Computed values

According to DD-PBE0 on HSE06 geometries, a substitutional Mg impurity at the Si site in 3C-CSi [No. 216] (3C polytype, charge -1, spin 1/2, about C3v symmetry, nucleus: Si with 4 C at 1.86 to 1.89 Å, 1.86 Å from the atom with the most spin, mean of 3 alike) (remark: the isotropic part lacks core polarization) has an isotropic ²⁹Si hyperfine coupling a of 24.2 MHz and an axial ²⁹Si hyperfine coupling b (A∥ = a + 2b) of 0.52 MHz.
At the HSE06 level, S on Si's site next to Sn on Si's site in diamond cubic Si [Fd-3m] (charge +1, spin 1/2, about C3v symmetry, nucleus: Si with 4 Si at 2.36 Å, 5.86 Å from the atom with the most spin, mean of 6 alike) (remark: probably depends on the cell's size; the isotropic part lacks core polarization) shows an isotropic ²⁹Si hyperfine coupling a of -15.6 MHz and an axial ²⁹Si hyperfine coupling b (A∥ = a + 2b) of -0.49 MHz.